Calculated properties

At the RPBE level, P diffusion along the Σ5 (210)[001] symmetric tilt grain boundary in fcc Ir (remark: the same calculation in r2SCAN missed its lab check) shows a segregation energy from the energetically most favorable site in bulk iridium (negative if exothermic) of -1.96 eV.